First-principles data

r²SCAN+rVV10 predicts that an unsupported 8-cation-layer HfO2 (011) slab cleaved from the monoclinic P21/c phase (1 × (O → 2 F) per face per cell, cell area 37 Å²) (remark: not checked against measurements) has a surface stress along the cell's 5.09 Å edge (positive if tensile) of -1.58 N/m, a surface stress perpendicular to the cell's 5.09 Å edge (positive if tensile) of 2.10 N/m and a magnitude of the shear surface stress along the cell's 5.09 Å edge of 0.04 N/m.